Computed values

## ScPt2Al (space group P63/mmc), on the lattice of ScPt2Sn
TM results
density of states within about 0.2 eV of the Fermi level: 0.651 states/eV per atom